DFT results

Formula  Functional  Remark  Rate per path of descending the step by exchange (25 °C) [s⁻¹]
isolated Cr adatom at the A-type step (square microfacet) of Al(111)  transition-state theory on r2SCAN+rVV10  this method missed its lab check on barriers; the prefactor is assumed, and may be tenfold off  7.7e+10